Calculated properties

crystal	space group	method	average electron effective mass [mₑ]
CaSn2Ge2O9	C2	GGA-PBEsol	0.32
digallium pentatelluride	No. 12	r²SCAN+D4	0.43